Computed values

- K2ZrWSe6 (P4/mmm): PET-MAD-S 1.6 (machine-learned potential) cell volume per atom 26.9 Å^3/atom
- β-Si3N4 (P63/m): MACE-MPA-0+D3(BJ) (machine-learned potential) relative energy vs. the P31c polymorph -8.99 meV per atom
- ordered InP0.25As0.5Sb0.25 (Pm, no. 6), biaxial ε_∥ = -0.75%, (001) plane: GGA-PBEsol cell volume per atom 28.7 Å^3/atom
- Pb4Zn2SeTe5 (Pm), -0.5% uniaxial strain along [100]: PBE0@PBE calculated smallest direct gap 2.075 eV
- TaNbO5 (Pm, no. 6): HSE06 hybrid DFT calculated smallest direct gap 3.592 eV
- Al2Se3 (dialuminum triselenide) (P-3m1, no. 164), [1-100] axis strained uniaxially by +0.8%: PBE+D3(BJ) strain energy 0.488 meV per atom, uniaxial stress (tension positive) 0.960 GPa
- InGa3NAs3 (Pmm2, no. 25): PET-OMAD-S+D3(BJ) (machine-learned potential) (remark: without LO-TO splitting) highest optical phonon frequency at Γ 545 1/cm
- Sb2Se3 (diantimony triselenide) (Pnma, no. 62), [001] axis strained uniaxially by -0.5%: PBE+D3(BJ) calculated band gap 0.75 eV [experiment: unstrained Sb2Se3 (Pnma): band gap = 1.2 eV (300 K)]
- In2GaP3 (Imm2): PET-OMat-S (machine-learned potential) lowest optical-branch frequency at the BZ center (negative for an imaginary mode) 66.10 1/cm
- ordered Hf0.5Ti0.5O2 (P2_12_12, no. 18), biaxial ε_∥ = -3%, (001) plane: GGA-PBE (remark: doubtful) electron effective mass m* 6.83 m₀
- ordered Ga0.5Al0.5N (P3m1, no. 156), (0001) biaxial strain, ε_∥ = +2%, ε_⊥ = 0: GGA-PBEsol (remark: without LO-TO splitting) highest optical phonon frequency at Γ 673 1/cm
- CrVO4 (chromium(III) vanadate) (Imma, no. 74): rSCAN (remark: doubtful: it includes the strain energy of another functional's geometry) relative energy vs. the Cmmm polymorph 5.54 meV per atom